First-principles data

Compound & Symmetry & System & Functional & Mean density of states in a window of roughly ±0.2 eV centred on E_F [states/eV per atom] \\
\hline
TaWS4 & #187 & -1% (0001) biaxial strain & r2SCAN & 0.376 \\